Within PBE+U, ScNiO3 [#99] is found to have a computed bandgap energy of 0.00 eV.